Simulation summary

When tetragonal NbVPt2 (P4/mmm) is calculated with PET-OMat-S (machine-learned potential), the enthalpy of formation is -0.58 eV atom⁻¹. When RuNi3Cu3Al (R3m) is calculated with r²SCAN, the ρ is 8.842 g/cm3, the average distance from each atom to its closest neighbor is 2.430 Å, the unit-cell edge length a is 4.042 Å, the c-axis lattice parameter is 19.70 Å and the average of the 14 shortest interatomic distances from the Ru site is 2.633 Å.